Computed values

At the LAK on r2SCAN geometries level, BP:C (F-43m, [C] = 2.7×10²¹ cm⁻³, 6.25% of the B sublattice) (neutral dopants on a regular lattice, r2SCAN cell of the dopant-free crystal, SOC off) (remark: the same calculation in HSE06 missed its lab check) shows an optical (conductivity) effective mass of electrons of 0.467 m₀ and a bare free-carrier plasmon energy of 2.81 eV.
At the LAK on r2SCAN geometries level, selenium-doped InSb (F-43m) with a dopant concentration of 2.3×10²⁰ atoms/cm³ (1.56% of the antimony replaced) (periodic doping, neutral charge state, lattice vectors held at pristine r2SCAN+rVV10 values, SOC off) (remark: the same calculation in HSE06 missed its lab check; the band is ill-defined at some k-points; the sampled k-points may miss some valleys) shows an optical (conductivity) effective mass of electrons of 0.167 m₀ and a bare free-carrier plasmon energy of 1.36 eV.